A neutral missing Cu atom (next to 4 Cu, 4 Mg and 4 Pd) in orthorhombic Cu3Pd3Mg2 (space group Pmmm, orthorhombic) (32-atom host supercell) was studied in r2SCAN, where its average outward breathing displacement of the defect's nearest neighbours equals -0.013 angstrom and its greatest distance moved by any host atom equals 0.141 angstrom. Sc on the Ca site in rhombohedral Cu3CaSe3 (space group R-3, rhombohedral) (1 of 4 replaced) was studied in PBEsol, where its density of states N(E) averaged over approximately E_F ± 0.4 eV equals 0.521 states/eV per atom. Within r2SCAN, orthorhombic Hf2ZnO5 (space group Cmcm, orthorhombic) is found to have a heat of formation of -3.28 eV per atom. Within PET-OMat-S (machine-learned potential), Nb2Mo2Co3 (space group P3m1) is found to have a transverse wave speed c_T in a polycrystalline solid of 3.359 km s⁻¹ and a Debye temperature from elastic constants of 461.8 K.